According to WC, LiMnF3 (R-3) (remark: not the ground state; doubtful: it includes the strain energy of another functional's geometry) has a structural energy difference relative to the Pccn form of 6.37 meV/atom.